| formula | case | theory | remark | core-level Se 3d binding-energy shift (relative to the perfect crystal) [eV] | initial-state part of the Se 3d shift (relative to the perfect crystal) [eV] | final-state (screening) part of the Se 3d shift (relative to the perfect crystal) [eV] |
|---|---|---|---|---|---|---|
| zinc-blende ZnSe | Li-for-Zn substitution next to an In-for-Zn substitution, charge 0, atom: Se with 2 Zn at 2.45 Å, 1 Li at 2.49 Å and 1 In at 2.55 Å, 2.5 Å from the defect | r2SCAN ΔSCF | such values missed their lab check, which had only other elements | -0.02 | -0.04 | 0.02 |